We ran MACE-MPA-0 (machine-learned potential) on LaO8Ta2Y (space group C2, No. 5) and found that its G_VRH is 61.18 GPa, its isotropic Young's modulus in the Voigt–Reuss–Hill (VRH) scheme is 159.9 GPa, its Poisson's ratio (Hill) is 0.307, its longitudinal wave speed cL in a polycrystal is 5.433 km/s, its speed of sound (shear waves, polycrystal) is 2.867 km/s and its Debye characteristic temperature from elastic data is 402.3 K.
When BaCs2Se4Zn2 (space group C2/m, No. 12) is calculated with GGA-PBEsol, the G_VRH is 12.59 GPa, the isotropic Young's modulus in the Voigt–Reuss–Hill (VRH) scheme is 30.97 GPa, the Poisson's ratio (Hill) is 0.230, the longitudinal wave speed cL in a polycrystal is 2.709 km/s and the speed of sound (shear waves, polycrystal) is 1.605 km/s.
We ran PET-MAD-S 1.6 (machine-learned potential) on BeMgTe4Zn2 (space group P3m1, No. 156) and found that its G_VRH is 21.72 GPa, its isotropic Young's modulus in the Voigt–Reuss–Hill (VRH) scheme is 56.03 GPa, its elastic tensor component C11 is 75.25 GPa, its elastic tensor component C12 is 30.91 GPa, its elastic tensor component C13 is 23.16 GPa and its elastic tensor component C33 is 95.63 GPa.
When Bi2GaLaO6 (space group R3, No. 146) is calculated with MACE-MPA-0+D3(BJ) (machine-learned potential), the G_VRH is 13.91 GPa, the isotropic Young's modulus in the Voigt–Reuss–Hill (VRH) scheme is 39.78 GPa, the elastic tensor component C11 is 152.0 GPa, the elastic tensor component C12 is 131.3 GPa, the elastic tensor component C13 is 58.14 GPa and the elastic tensor component C33 is 107.4 GPa.
We ran MACE-MPA-0 (machine-learned potential) on Cr3GaN (space group Cmcm, No. 63) and found that its G_VRH is 62.24 GPa, its isotropic Young's modulus in the Voigt–Reuss–Hill (VRH) scheme is 160.4 GPa, its Poisson's ratio (Hill) is 0.289, its longitudinal wave speed cL in a polycrystal is 5.379 km/s, its speed of sound (shear waves, polycrystal) is 2.931 km/s and its Debye characteristic temperature from elastic data is 437.8 K.
We ran GGA-PBEsol on K2CaH4 (space group I4/mmm) and found that its G_VRH is 14.87 GPa, its isotropic Young's modulus in the Voigt–Reuss–Hill (VRH) scheme is 36.20 GPa, its elastic tensor component C11 is 47.85 GPa, its elastic tensor component C12 is 6.71 GPa and its elastic tensor component C13 is 9.90 GPa.
We ran MEAM (force field) on Cr5Mn (space group Cmmm, No. 65) and found that its G_VRH is 89.22 GPa, its isotropic Young's modulus in the Voigt–Reuss–Hill (VRH) scheme is 230.3 GPa, its Poisson's ratio (Hill) is 0.291, its longitudinal wave speed cL in a polycrystal is 6.473 km/s, its speed of sound (shear waves, polycrystal) is 3.515 km/s and its Debye characteristic temperature from elastic data is 509.0 K.
We ran MACE-MPA-0 (machine-learned potential) on O12RhRuSr8 (space group R-3, No. 148) and found that its G_VRH is 44.83 GPa, its isotropic Young's modulus in the Voigt–Reuss–Hill (VRH) scheme is 115.8 GPa, its elastic tensor component C11 is 144.8 GPa, its elastic tensor component C12 is 65.83 GPa, its elastic tensor component C13 is 57.07 GPa and its elastic tensor component C33 is 189.7 GPa.
We ran PET-OMat-S (machine-learned potential) on Hf2MnPt9 (space group I4/mmm, No. 139) (remark: not the ground state) and found that its G_VRH is 30.53 GPa, its isotropic Young's modulus in the Voigt–Reuss–Hill (VRH) scheme is 87.56 GPa, its elastic tensor component C11 is 313.3 GPa, its elastic tensor component C12 is 168.2 GPa, its elastic tensor component C13 is 182.3 GPa and its elastic tensor component C33 is 305.5 GPa.
We ran r2SCAN+D3(BJ) on C17H10N5O8Se4 (space group P-1) and found that its G_VRH is 5.44 GPa, its isotropic Young's modulus in the Voigt–Reuss–Hill (VRH) scheme is 14.52 GPa and its Poisson's ratio (Hill) is 0.334.
We ran BEEF-vdW on CaO6TeZr (space group P312, No. 149) and found that its G_VRH is 44.02 GPa, its isotropic Young's modulus in the Voigt–Reuss–Hill (VRH) scheme is 113.5 GPa, its elastic tensor component C11 is 210.0 GPa, its elastic tensor component C12 is 102.5 GPa and its elastic tensor component C13 is 43.89 GPa.
When Co2Pt5Ni3 (space group C2/m) is calculated with PET-OMat-S (machine-learned potential), the G_VRH is 93.17 GPa, the isotropic Young's modulus in the Voigt–Reuss–Hill (VRH) scheme is 241.2 GPa, the Poisson's ratio (Hill) is 0.294, the longitudinal wave speed cL in a polycrystal is 4.503 km/s, the speed of sound (shear waves, polycrystal) is 2.431 km/s and the Debye characteristic temperature from elastic data is 340.4 K.
When AgAlBr3I (space group P1, No. 1) is calculated with PET-MAD-S 1.6 (machine-learned potential), the G_VRH is 4.22 GPa, the isotropic Young's modulus in the Voigt–Reuss–Hill (VRH) scheme is 10.82 GPa, the Poisson's ratio (Hill) is 0.283, the longitudinal wave speed cL in a polycrystal is 1.886 km/s, the speed of sound (shear waves, polycrystal) is 1.037 km/s and the Debye characteristic temperature from elastic data is 104.8 K.
We ran rev-vdW-DF2 on BiCsHIn (space group P3m1, No. 156) and found that its G_VRH is 11.01 GPa, its isotropic Young's modulus in the Voigt–Reuss–Hill (VRH) scheme is 27.78 GPa, its elastic tensor component C11 is 46.30 GPa, its elastic tensor component C12 is 16.41 GPa, its elastic tensor component C13 is 11.09 GPa and its elastic tensor component C33 is 20.92 GPa.
When Mg2Co2Sn (space group P4/mbm) is calculated with r²SCAN (remark: doubtful), the G_VRH is 27.91 GPa, the isotropic Young's modulus in the Voigt–Reuss–Hill (VRH) scheme is 74.67 GPa, the elastic tensor component C11 is 123.5 GPa, the elastic tensor component C12 is 83.40 GPa, the elastic tensor component C13 is 42.53 GPa and the elastic tensor component C33 is 115.0 GPa.
When Cu4MgPd4 (space group I4/mmm, No. 139) is calculated with PET-OMat-S (machine-learned potential), the G_VRH is 48.75 GPa, the isotropic Young's modulus in the Voigt–Reuss–Hill (VRH) scheme is 130.3 GPa, the elastic tensor component C11 is 210.2 GPa, the elastic tensor component C12 is 68.24 GPa, the elastic tensor component C13 is 114.5 GPa and the elastic tensor component C33 is 177.9 GPa.
When In3IrO6 (space group R-3, No. 148) is calculated with MACE-MPA-0 (machine-learned potential), the G_VRH is 45.65 GPa, the isotropic Young's modulus in the Voigt–Reuss–Hill (VRH) scheme is 123.2 GPa, the elastic tensor component C11 is 203.7 GPa, the elastic tensor component C12 is 100.7 GPa, the elastic tensor component C13 is 110.3 GPa and the elastic tensor component C33 is 177.4 GPa.
We ran PET-OMat-S (machine-learned potential) on Co4Si5Ta (space group P4/mmm, No. 123) and found that its G_VRH is 33.82 GPa, its isotropic Young's modulus in the Voigt–Reuss–Hill (VRH) scheme is 95.99 GPa, its elastic tensor component C11 is 218.0 GPa, its elastic tensor component C12 is 202.2 GPa, its elastic tensor component C13 is 172.2 GPa and its elastic tensor component C33 is 250.4 GPa.
When Co2C (space group Pbcn) (on the lattice of Co2N) is calculated with SevenNet-l3i5 (machine-learned potential), the G_VRH is 44.94 GPa, the isotropic Young's modulus in the Voigt–Reuss–Hill (VRH) scheme is 127.5 GPa, the Poisson's ratio (Hill) is 0.418, the longitudinal wave speed cL in a polycrystal is 6.396 km/s, the speed of sound (shear waves, polycrystal) is 2.395 km/s and the Debye characteristic temperature from elastic data is 386.5 K.
When AlCd2LiSe4 (space group I-4, No. 82) is calculated with PET-MAD-S 1.6 (machine-learned potential), the G_VRH is 18.44 GPa, the isotropic Young's modulus in the Voigt–Reuss–Hill (VRH) scheme is 48.49 GPa, the elastic tensor component C11 is 59.12 GPa, the elastic tensor component C12 is 37.36 GPa, the elastic tensor component C13 is 35.49 GPa and the elastic tensor component C33 is 58.27 GPa.
When AlAs5B4 (space group Imm2, No. 44) is calculated with MACE-MPA-0 (machine-learned potential), the G_VRH is 57.77 GPa, the isotropic Young's modulus in the Voigt–Reuss–Hill (VRH) scheme is 150.0 GPa, the Poisson's ratio (Hill) is 0.298, the Vickers hardness predicted by an empirical model is 8.723 GPa, the longitudinal wave speed cL in a polycrystal is 6.465 km/s and the speed of sound (shear waves, polycrystal) is 3.466 km/s.
When Ba4LiNb3O12 (space group Im-3m, No. 229) is calculated with GGA-PBEsol, the G_VRH is 83.60 GPa, the isotropic Young's modulus in the Voigt–Reuss–Hill (VRH) scheme is 207.2 GPa, the elastic tensor component C11 is 239.5 GPa, the elastic tensor component C12 is 79.05 GPa and the elastic tensor component C44 is 85.91 GPa.
When Cd2MnO3 (space group P-3m1, No. 164) is calculated with PET-OMat-S (machine-learned potential), the G_VRH is 47.06 GPa, the isotropic Young's modulus in the Voigt–Reuss–Hill (VRH) scheme is 125.8 GPa, the elastic tensor component C11 is 195.9 GPa, the elastic tensor component C12 is 99.44 GPa, the elastic tensor component C13 is 92.23 GPa and the elastic tensor component C33 is 198.8 GPa.
We ran PET-OMAD-S (machine-learned potential) on CdHg4SeTe4 (space group Imm2, No. 44) and found that its G_VRH is 12.03 GPa, its isotropic Young's modulus in the Voigt–Reuss–Hill (VRH) scheme is 32.93 GPa, its Poisson's ratio (Hill) is 0.369, its longitudinal wave speed cL in a polycrystal is 2.779 km/s, its speed of sound (shear waves, polycrystal) is 1.268 km/s and its Debye characteristic temperature from elastic data is 132.1 K.
When Co2Cu2Ni3 (space group Cm, No. 8) is calculated with SevenNet-l3i5 (machine-learned potential), the G_VRH is 82.68 GPa, the isotropic Young's modulus in the Voigt–Reuss–Hill (VRH) scheme is 220.9 GPa, the Poisson's ratio (Hill) is 0.336, the longitudinal wave speed cL in a polycrystal is 6.070 km/s, the speed of sound (shear waves, polycrystal) is 3.018 km/s and the Debye characteristic temperature from elastic data is 453.3 K.
We ran PET-OMat-S (machine-learned potential) on MnIr4CuCd2 (space group P4/mmm) and found that its G_VRH is 58.70 GPa, its isotropic Young's modulus in the Voigt–Reuss–Hill (VRH) scheme is 158.0 GPa, its elastic tensor component C11 is 233.0 GPa, its elastic tensor component C12 is 166.5 GPa, its elastic tensor component C13 is 132.1 GPa and its elastic tensor component C33 is 217.0 GPa.
We ran r²SCAN on F6NiScTl (space group P312, No. 149) and found that its G_VRH is 13.87 GPa, its isotropic Young's modulus in the Voigt–Reuss–Hill (VRH) scheme is 37.38 GPa, its elastic tensor component C11 is 75.62 GPa, its elastic tensor component C12 is 43.40 GPa, its elastic tensor component C13 is 28.85 GPa and its elastic tensor component C33 is 41.69 GPa.
When Cr3N4Nb4W (space group Amm2, No. 38) is calculated with MACE-MPA-0 (machine-learned potential), the G_VRH is 122.5 GPa, the isotropic Young's modulus in the Voigt–Reuss–Hill (VRH) scheme is 322.8 GPa, the Poisson's ratio (Hill) is 0.318, the longitudinal wave speed cL in a polycrystal is 7.074 km/s, the speed of sound (shear waves, polycrystal) is 3.655 km/s and the Debye characteristic temperature from elastic data is 538.4 K.
We ran PET-OMAD-S (machine-learned potential) on Ag3BiGa2Se6 (space group C2/m, No. 12) and found that its G_VRH is 24.36 GPa, its isotropic Young's modulus in the Voigt–Reuss–Hill (VRH) scheme is 65.27 GPa, its Poisson's ratio (Hill) is 0.340, its longitudinal wave speed cL in a polycrystal is 3.645 km/s, its speed of sound (shear waves, polycrystal) is 1.796 km/s and its Debye characteristic temperature from elastic data is 217.6 K.
When Ni7Ta (space group I4/mmm, No. 139) is calculated with EAM (force field), the G_VRH is 88.41 GPa, the isotropic Young's modulus in the Voigt–Reuss–Hill (VRH) scheme is 230.6 GPa, the elastic tensor component C11 is 279.9 GPa, the elastic tensor component C12 is 168.3 GPa, the elastic tensor component C13 is 154.7 GPa and the elastic tensor component C33 is 253.5 GPa.
We ran r²SCAN on Ag2S (space group Cmcm, No. 63) and found that its G_VRH is 9.38 GPa, its isotropic Young's modulus in the Voigt–Reuss–Hill (VRH) scheme is 25.82 GPa, its Poisson's ratio (Hill) is 0.377, its longitudinal wave speed cL in a polycrystal is 2.658 km/s and its speed of sound (shear waves, polycrystal) is 1.182 km/s.
We ran MACE-MPA-0 (machine-learned potential) on Cu2PbZr (space group P63/mmc, No. 194) and found that its G_VRH is 19.25 GPa, its isotropic Young's modulus in the Voigt–Reuss–Hill (VRH) scheme is 54.41 GPa, its elastic tensor component C11 is 134.3 GPa, its elastic tensor component C12 is 123.7 GPa, its elastic tensor component C13 is 67.64 GPa and its elastic tensor component C33 is 159.5 GPa.